First-principles data

* antiperovskite Sc3InC (Pm-3m), (110) surface, ending in half a plane of Sc over ScInC: r2SCAN WF 2.44 eV
* orthorhombic Sr3InP3 (Pnma, no. 62), (001) slab, Sr-terminated, with Sr and P beneath: r2SCAN+rVV10 change in distance of the outermost Sr atoms from the slab midplane on relaxation -0.26 Å
* rutile tin(IV) oxide, nitrogen-hydrogen pair (N_O–H_i): HSE06 (remark: N_O–H_i(+5) may not be converged; the host may rearrange around N_O–H_i(+5); N_O(+5) can rearrange into a lower defect; N_O(+5) may not be converged; the host may rearrange around N_O(+5)) binding energy Eb (energy released on pairing) for EF at the VBM -1.37 eV
* Cu2CdSnTe3.6Se0.4 (I-42m), random alloy: r2SCAN+rVV10 ⟨dNN(Cu–Te)⟩ 2.57 Å, ⟨dNN(Cu–Se)⟩ 2.43 Å, ⟨dNN(Cd–Te)⟩ 2.82 Å, ⟨dNN(Cd–Se)⟩ 2.68 Å, ⟨dNN(Sn–Te)⟩ 2.79 Å, ⟨dNN(Sn–Se)⟩ 2.62 Å